AgPtTeO6 [C2/c], at 600 K / DFT-r2SCAN / median speed (heat carriers along the worst direction): 1.2 km/s / median lifetime (heat carriers along the worst direction): 8.5 ps
Ba3OTe2 [Pnma], at 300 K / r2SCAN+rVV10 / median speed (heat carriers along the best direction): 1.2 km/s / median lifetime (heat carriers along the best direction): 8.4 ps
GeSeS [Pmm2], at 300 K / r2SCAN+rVV10 / median speed (heat carriers along the best direction): 3.8 km/s / median lifetime (heat carriers along the best direction): 10 ps
gallium(II) sulfide [R-3m], at 600 K / r2SCAN+rVV10 / median speed (heat carriers along the best direction): 2.1 km/s / median lifetime (heat carriers along the best direction): 14 ps
orthorhombic SiP [Cmc21], at 300 K / r2SCAN+rVV10 / median speed (heat carriers along the worst direction): 1.7 km/s / median lifetime (heat carriers along the worst direction): 100 ps
nickel dioxide [P63mc], at 600 K / r2SCAN+U+rVV10 / median speed (heat carriers along the best direction): 4.6 km/s / median lifetime (heat carriers along the best direction): 11 ps
GaSiTe [R-3m], at 300 K / r2SCAN+rVV10 / median speed (heat carriers along the worst direction): 0.65 km/s / median lifetime (heat carriers along the worst direction): 99 ps
BaDy2O4 [Pnma], at 300 K / DFT-r2SCAN / median speed (heat carriers along the best direction): 2.0 km/s / median lifetime (heat carriers along the best direction): 7.0 ps
ferric arsenate [P-1], at 300 K / r2SCAN+U / median speed (heat carriers along the worst direction): 1.7 km/s / median lifetime (heat carriers along the worst direction): 13 ps
MnP2S6 [C2], at 600 K / r2SCAN+rVV10 / median speed (heat carriers along the worst direction): 1.9 km/s / median lifetime (heat carriers along the worst direction): 17 ps
Ca2GeBr6 [P-31m], at 300 K / r2SCAN+rVV10 / median speed (heat carriers along the best direction): 1.4 km/s / median lifetime (heat carriers along the best direction): 6.7 ps
Pt2SnS6 [C2/m], at 600 K / r2SCAN+rVV10 / median speed (heat carriers along the worst direction): 1.1 km/s / median lifetime (heat carriers along the worst direction): 39 ps
W3MoSe8 [P-6m2], at 300 K / r2SCAN+rVV10 / median speed (heat carriers along the best direction): 2.3 km/s / median lifetime (heat carriers along the best direction): 48 ps
chromium thiophosphate [P-1], at 300 K / r2SCAN+rVV10 / median speed (heat carriers along the worst direction): 1.1 km/s / median lifetime (heat carriers along the worst direction): 16 ps
AuS [C2/m], at 600 K / r2SCAN+rVV10 / median speed (heat carriers along the best direction): 2.4 km/s / median lifetime (heat carriers along the best direction): 9.3 ps
GaTeF [Pnnm], at 300 K / r2SCAN+rVV10 / median speed (heat carriers along the best direction): 1.5 km/s / median lifetime (heat carriers along the best direction): 8.8 ps